r2SCAN+rVV10 predicts that the reaction PHC(CH3)3* → PC(CH3)3* + H* (decomposition of an adsorbed fragment; the group's H moves to a surface Si atom that is three or more bonds from its site, and its P atom bonds to a surface Si atom that is two bonds from its site) at the two atoms of one dimer (Si-PHC(CH3)3 and Si-H) on otherwise clean Si(001)-2×1 (2.36 nm² cell) (remark: this method missed its lab check on barriers) has an E$_a$ of 0.93 eV and a ΔE‡_rev of 1.30 eV. HSE06-D3(BJ)//r2SCAN+rVV10 gives the reaction O-H* + Si3H8 → O-SiH(SiH3)2* + H2 on methylated amorphous SiO2 (a model of SiOCH), with 2.8 Si-CH3 and 1.4 OH per nm² (1.45 nm² cell) (remark: r2SCAN+rVV10 missed its lab check on barriers; one patch of a glass that a learned potential made; the slab may have a lower form) an activation barrier relative to the adsorbed state of 1.66 eV and a saddle-point energy relative to the isolated reactants of 0.99 eV. HSE06-D3(BJ)//r2SCAN+rVV10 gives the etch step (*Ge)(*GeF)(*Si)SiF → the surface without it + SiF2(g) (SiF2 leaving, with its neighbour's F) on Si$_{0.5}$Ge$_{0.5}$(100)(2×1) with one F per dimer atom (Si site with initial d(Si–F) = 1.59 Å, d(Si–Si) = 2.36 Å, d(Si–Ge) = 2.39, 2.47 Å, 1.22 nm² supercell) (remark: r2SCAN+rVV10 missed its lab check on barriers; for the first to leave a perfect terrace; one random arrangement of the alloy; the products lie above the transition state; the saddle covers only part of the step; the saddle may be that of another motion) an energy barrier referenced to an intermediate of 2.93 eV.